First-principles data

crystal & symmetry & method & density of states N(E) averaged over approximately E$_{F}$ ± 0.2 eV [states/eV per atom] \\
\hline
hexagonal Al$_{3}$Si$_{2}$Y$_{3}$Zn & P$\bar{6}$2m, #189 & HSEsol & 0.278 \\